Simulation summary

r2SCAN+rVV10//rev-vdW-DF2 gives the surface reaction Ni(CH$_{3}$C(CH$_{2}$)CH$_{3}$)(ads) → Ni(ads) + CH$_{3}$C(CH$_{2}$)CH$_{3}$(ads) on NiAl(100) (Al termination) (remark: this method puts whole depositions too far uphill) a reaction energy with each species adsorbed separately of 0.21 eV.